Simulation summary

compound	space group	functional	lowest optical phonon frequency at Γ (imaginary shown as negative) [cm^-1]
Mg4SSe3	R3m, #160	MACE-MPA-0 (machine-learned potential)	44.11